First-principles data

cubic Y2O3 (space group Ia-3), N on O's site, in its lowest form at each charge by DFT (r2SCAN) (remark: not checked against measurements) => transition level above valence band (0/-1) 1.71 eV, pressure coefficient of the transition level's height above the valence band (0/-1) 7 meV/GPa, pressure coefficient of the transition level's depth below the conduction band (0/-1) 20 meV/GPa
rutile MgF₂, H_F defect by hybrid DFT (HSE06) (remark: the host's gap may be too narrow) => transition level above valence band (+2/0) 4.16 eV, transition level below conduction band (+2/0) 5.31 eV
rutile SnO₂ (space group No. 136), As_Sn defect by HSE06 + a hydrogenic model with r²SCAN's band mass (remark: the host's gap may be too narrow; this method missed its lab check) => transition level above valence band (+1/0) 2.84 eV, transition level below conduction band (+1/0) 0.03 eV
monoclinic HfO2 (space group P21/c), S on O's site, on the O site with 3 Hf neighbours at a mean 2.08 Å, net spin 0 μB at charge 0 and 1 μB at charge -1 by HISS (remark: this method missed its lab check) => transition level above valence band (0/-1) 6.35 eV, transition level below conduction band (0/-1) 0.23 eV
Cu atom inserted into amorphous LaAlO₃, energetically preferred site of each cell, arithmetic mean over cells by PBEsol on r²SCAN geometries (remark: not checked against measurements; a learned potential made the glass) => transition level above valence band (+2/+1) 0.86 eV, transition level above valence band (+1/-1) 2.88 eV
LiNbO3-type LiTaO₃, Mo_Li defect by hybrid DFT (HSE06) (remark: less sure for a partly filled d or f shell; the host's gap is unsure) => transition level above valence band (+1/-1) 4.56 eV, transition level below conduction band (+1/-1) 0.93 eV
monolayer puckered SnS (free-standing) containing Sn_S by dielectric-dependent range-separated hybrid r²SCAN (remark: such values missed their lab check) => transition level above valence band (+1/0) 1.04 eV, transition level below conduction band (+1/0) 2.04 eV, transition level relative to the vacuum level (+1/0) -4.63 eV, transition level above valence band (0/-1) 1.83 eV, transition level below conduction band (0/-1) 1.26 eV, transition level relative to the vacuum level (0/-1) -3.85 eV
beta-Si₃N₄, Vac_Si defect, total magnetic moment 2 μB for q = 0 and 1 μB for q = -1 by DD-r²SCAN => transition level above valence band (0/-1) 1.83 eV, transition level below conduction band (0/-1) 5.12 eV
GaAl7N8 (space group Cm), Pt on Al's site, an ordered alloy, on the 2a site with 4 N neighbours at a mean 1.90 Å by r²SCAN with HSE06 band edges (remark: spin-orbit coupling matters here, and is left out; less sure for a partly filled d or f shell; an unsure finite-size correction; the host's gap may be too narrow) => transition level above valence band (-2/-3) 4.30 eV, transition level below conduction band (-2/-3) 0.93 eV
As₂Se₃ (space group No. 12), Si_Se defect, 4i Wyckoff site, 3 As neighbours, mean distance 2.64 Å by DD-RSH-CAM (remark: this method missed its lab check) => transition level above valence band (0/-2) 0.42 eV, transition level below conduction band (0/-2) 0.52 eV
rhombohedral BaTiO₃, Cr_Ba defect by DD-RSH-CAM (remark: less sure for a partly filled d or f shell; this method missed its lab check) => transition level above valence band (+3/+1) 1.36 eV, transition level below conduction band (+3/+1) 3.94 eV, transition level above valence band (+1/0) 3.13 eV, transition level below conduction band (+1/0) 2.17 eV
zincblende SiGe (space group No. 216), C_Si–Vac_Si center, ordered compound, not a random alloy, M_tot(q = 0) = 0 μB, M_tot(q = -1) = 1 μB by DD-r²SCAN (remark: the same atoms are lower as another defect; the spin is unsure) => transition level above valence band (0/-1) 0.37 eV, transition level below conduction band (0/-1) 0.73 eV